Simulation summary

Q: What does r2SCAN+U give for Co3ReO6 (P-1)?
A: The net magnetic moment μ is 0.00 μB per atom.

Task: estimate the GGA-PBE result for MgTeO3 (magnesium tellurite) (R-3).
Answer: net magnetic moment μ 0.00 μB per atom

Q: What does r2SCAN meta-GGA give for Lu5CuPb3 (P63/mcm)?
A: The net magnetic moment μ is 0.00 μB per atom.

Q: What does GGA-PBEsol give for RhPd2H5 (I-4m2)?
A: The net magnetic moment μ is 0.00 μB per atom.

Task: estimate the r2SCAN meta-GGA result for Ti5Al2C3 MAX phase.
Answer: net magnetic moment μ 0.00 μB per atom

Task: estimate the r2SCAN+U result for KCoO2 (Pna21).
Answer: net magnetic moment μ 0.00 μB per atom

Task: estimate the GGA-PBE result for CaMgPd (P-62m).
Answer: net magnetic moment μ 0.00 μB per atom

Q: What does GGA-PBE give for FeVMoO7 (Pm)?
A: The net magnetic moment μ is 0.00 μB per atom.

Task: estimate the r2SCAN+rVV10 result for SrLaNiO4 (I4mm) (remark: the magnetic order is undecided).
Answer: net magnetic moment μ 0.00 μB per atom

Task: estimate the r2SCAN meta-GGA result for Li3ZrPd4 (Im-3m).
Answer: net magnetic moment μ 0.00 μB per atom

Task: estimate the r2SCAN meta-GGA result for NaGaTi2O6 (Pmm2).
Answer: net magnetic moment μ 0.00 μB per atom

Q: What does r2SCAN+rVV10 give for AgI3 (R-3m)?
A: The net magnetic moment μ is 0.00 μB per atom.

Task: estimate the HSE06 hybrid DFT result for ordered Mg0.25Zn0.75Se (I-42m).
Answer: net magnetic moment μ 0.00 μB per atom

Q: What does r2SCAN+U give for LiMn2F6 (Cmmm)?
A: The net magnetic moment μ is 1.00 μB per atom.

Q: What does r2SCAN meta-GGA give for Gd4PtGa12 (Im-3m)?
A: The net magnetic moment μ is 0.00 μB per atom.

Task: estimate the r2SCAN+D4 result for NOCl3 (P21/m).
Answer: net magnetic moment μ 0.00 μB per atom